Simulation summary

## clean surface of InGaZnO4 in the amorphous phase, C atom (in C4H10In; bonded to 2 H, C and In; one of 2 alike) of reacted InEt3 (split into C4H10In (on O) and C2H5 (on In)), coverage 0.86 per nm²
r2SCAN ΔSCF on r2SCAN+rVV10 geometries results
remark: its lab check passed, but had no case like this; one small patch, and a learned potential made the glass; other products may be lower
core-level C 1s binding energy (from the vacuum level of the adsorbate-free surface, calibrated to one measured line): 289.65 eV

## amorphous SiO2 with 4.1 OH groups/nm², F atom (bonded to Si of the surface; accepting an H bond from O) of reacted XeF2 (split into FXe (on O) and F (on Si)), coverage 0.69 per nm²
r2SCAN on r2SCAN+rVV10 geometries results
remark: one small patch, and a learned potential made the glass; the surface is metastable, as it has a lower form; other products may be lower
Bader charge of F (ground state): -0.85 e
Bader charge of F (with the core hole, counting its charge): -0.03 e
adsorbate's gain of Bader electrons with the core hole (which overstates the charge transfer): 0.14

## the (-101) twin boundary in monoclinic HfO2
DFT-r2SCAN results
remark: from thin grains and few k-points, so it can be tenths of an eV off
calculated band gap: 4.54 eV

## EtOH adsorbed on Ru(0001), with a quarter layer of O in hcp hollows (2×2), coverage 0.99 per nm², intact
vdW-DF2 results
shortest bond from adsorbate O to surface Ru: 2.32 Å